Task: estimate the r²SCAN+rVV10 result for a surface Rh atom (bonded to 9 Rh, and to C and Co of the adsorbate; 0.2 Å above the adsorbate-free surface's top heavy atom; one of 2 alike) beside reacted Co(CO)3(NO) (split into C2CoNO3 (on Rh) and CO (on Rh)) on bare Rh(111) slab (coverage = 1.01/nm2) (remark: other products may be lower).
Answer: length of the shortest rhodium–rhodium bond 2.65 Å, length of the longest rhodium–rhodium bond 2.81 Å, substrate–adsorbate bond distance d(Rh–C) 1.95 Å and substrate–adsorbate bond distance d(Rh–Co) 2.52 Å